Calculated properties

At the r2SCAN meta-GGA level, InP [P6₃mc] (B4 structure, fully relaxed (pure) shear in the (101̄0)[1̄21̄0] system) (remark: not checked against measurements) shows an engineering shear strain at the peak stress of 28 %.

According to r2SCAN meta-GGA, an O atom (bonded to 3 Ga; 3.86 Å from the defect) at interstitial H (charge -1; as a hydroxyl; nearest metals Ga at 2.4 Å, Ga at 2.5 Å, Ga at 2.8 Å, Ga at 3.0 Å and Ga at 3.0 Å) in amorphous Ga2O3 (remark: such values missed their lab check; a learned potential made the glass; metals trap two of the electrons; includes a lasting rearrangement of the glass) has a quadrupole coupling C_Q of ¹⁷O of 6.03 MHz and a field-gradient asymmetry η of 0.32.